{"formula": "RuCl4 adsorbed on Ru(0001)", "xc": "rev-vdW-DF2", "nearest-neighbour distance from adsorbate Ru to surface Ru [Å]": 2.44, "smallest bond length between Cl of the adsorbate and Ru of the surface [Å]": 2.40, "longest Ru–Cl bond in the adsorbed species [Å]": 2.41}